First-principles data

Calculations on PdPtSbSn in P3m1 with DFT-PBEsol yield a formation energy of -0.53 eV per atom. Calculations on monoclinic Ge<sub>2</sub>BiSbTe<sub>2</sub>Se<sub>3</sub> in Cm with DFT-PBEsol (remark: doubtful: it includes the strain energy of another functional's geometry) yield a formation energy of -0.15 eV per atom. With PBEsol+D3(BJ), we obtain for a two-dimensional (2D) nanosheet of monoclinic Ga<sub>2</sub>AsI in Cm (1 ML) (remark: doubtful: it includes the strain energy of another functional's geometry) a formation energy of -0.12 eV per atom. In experiments on InN (P63mc), the formation enthalpy is -4.8 kcal/mol (298 K). Calculations on rock-salt InN in Fm-3m with DFT-PBE yield a formation energy of 0.16 eV per atom. Calculations on monoclinic InAlO<sub>3</sub> in C2/m with SevenNet-l3i5 (machine-learned potential) yield a formation energy of -2.27 eV per atom. With DFT-PBE, we obtain for cubic In<sub>3</sub>SbS<sub>4</sub> in I-43m a formation energy of -0.15 eV per atom. With PET-OMat-S (machine-learned potential), we obtain for monoclinic Ga<sub>2</sub>AlAs<sub>2</sub>N in Pm a formation energy of -0.30 eV per atom. Experiment gives ZrN (Fm-3m) a formation enthalpy of -1.894 eV/atom (B1). With DFT-PBE, we obtain for rock-salt ZrN in Fm-3m (remark: doubtful: it includes the strain energy of another functional's geometry) a formation energy of -1.76 eV per atom. With DFT-PBE, we obtain for monoclinic Ga<sub>2</sub>Al<sub>3</sub>Sb<sub>5</sub> in C2 (remark: doubtful: it includes the strain energy of another functional's geometry) a formation energy of -0.17 eV per atom. With LAK, we obtain for monoclinic GeC<sub>5</sub>Si<sub>2</sub> in Cm (remark: doubtful: it includes the strain energy of another functional's geometry) a formation energy of 0.28 eV per atom. With optB88-vdW, we obtain for monoclinic KVSe<sub>2</sub> in C2/c a formation energy of -0.97 eV per atom. Calculations on monoclinic InSc<sub>2</sub>GaAl<sub>2</sub>N<sub>6</sub> in Cm with PET-OMat-S+D3(BJ) (machine-learned potential) yield a formation energy of -1.16 eV per atom. As measured, SnO (P4/nmm) has a formation enthalpy of -280.7 kJ/mol (298 K). Calculations on orthorhombic SnO in Pmn2<sub>1</sub> with rev-vdW-DF2 yield a formation energy of -1.37 eV per atom. Calculations on monoclinic W<sub>4</sub>SeTe<sub>7</sub> in Pm with rev-vdW-DF2 yield a formation energy of -0.02 eV per atom. Calculations on trigonal Ti<sub>3</sub>Nb<sub>3</sub>Al<sub>2</sub>C<sub>4</sub> in P-3m1 with DFT-PBEsol yield a formation energy of -0.74 eV per atom. Experimentally, AuIn2 (Fm-3m) has a formation enthalpy of -18 kcal/mol, or -0.26 eV/atom (298.15 K). With DFT-r2SCAN, we obtain for fluorite-type AuIn<sub>2</sub> a formation energy of -0.31 eV per atom. With SevenNet-0 (machine-learned potential), we obtain for spinel MgRh<sub>2</sub>O<sub>4</sub> in Fd-3m a formation energy of -1.29 eV per atom. With PET-MAD-S 1.6 (machine-learned potential), we obtain for hexagonal Hf<sub>5</sub>Zr in P-6m2 a formation energy of 0.00 eV per atom. With revPBE, we obtain for rhombohedral Hf<sub>5</sub>Al<sub>2</sub>C<sub>3</sub> in R-3m (remark: doubtful: it includes the strain energy of another functional's geometry) a formation energy of -0.79 eV per atom. Calculations on monoclinic HfZrO<sub>4</sub> in Pc with DFT-PBE (remark: doubtful: it includes the strain energy of another functional's geometry) yield a formation energy of -3.48 eV per atom. Calculations on monoclinic Sc<sub>2</sub>In<sub>2</sub>AlN<sub>5</sub> in C2/m with DFT-r2SCAN yield a formation energy of -1.06 eV per atom. With SevenNet-0 (machine-learned potential), we obtain for tetragonal Nb<sub>4</sub>NiSi in P4/mcc a formation energy of -0.37 eV per atom. Calculations on Mg3H2Cl4 in I4/mmm with DFT (LDA) (remark: doubtful: it includes the strain energy of another functional's geometry) yield a formation energy of -1.33 eV per atom. Calculations on rhombohedral Mg<sub>3</sub>Al<sub>2</sub>O<sub>6</sub> in R3m with DFT-PBEsol yield a formation energy of -2.84 eV per atom. Calculations on In12P6BiSb4As in Cm with MACE-MPA-0 (machine-learned potential) yield a formation energy of -0.12 eV per atom. With DFT-PBEsol, we obtain for Mg3ZnCd2Te6 in P31m a formation energy of -0.60 eV per atom. With DFT-PBE, we obtain for orthorhombic Ti<sub>2</sub>WMoSi<sub>4</sub> in Pmm2 a formation energy of -0.35 eV per atom. Calculations on a two-dimensional (2D) nanosheet of trigonal TiS<sub>2</sub> in P-3m1 (1 ML) with PBE+D3(BJ) yield a formation energy of -1.32 eV per atom. With DFT-PBE, we obtain for rhombohedral SnBiSbTe<sub>4</sub> in R3m (remark: doubtful: it includes the strain energy of another functional's geometry) a formation energy of -0.22 eV per atom. Calculations on testibiopalladite (PdSbTe) with PET-OMat-S (machine-learned potential) yield a formation energy of -0.38 eV per atom. With SevenNet-l3i5+D3(BJ) (machine-learned potential), we obtain for monoclinic WMoS<sub>4</sub> in C2/m a formation energy of -0.99 eV per atom. Calculations on PdPt3Se8 in R-3 with DFT-PBEsol yield a formation energy of -0.26 eV per atom.